- Mo5Si3 (pentamolybdenum trisilicide) [I4/mcm, #140], Si-rich by 0.2 at.%: PBEsol + dilute-defect thermodynamics (remark: the same calculation in r2SCAN missed its lab check on diffusion in compounds) c-axis effective activation energy for diffusion mediated by Mo vacancies at 300 °C, E_f + Em 2.69 eV, c-axis effective activation energy for diffusion mediated by Si vacancies at 300 °C, E_f + Em 3.46 eV, apparent c-axis diffusion activation energy at 300 °C, Mo antisite–vacancy complex mechanism, formation plus migration 8.97 eV, apparent c-axis diffusion activation energy at 300 °C, Si antisite–vacancy complex mechanism, formation plus migration 3.22 eV, effective activation energy of Mo interstitial diffusion along the c axis at 300 °C (formation + migration) 7.54 eV, effective activation energy of Si interstitial diffusion along the c axis at 300 °C (formation + migration) 4.09 eV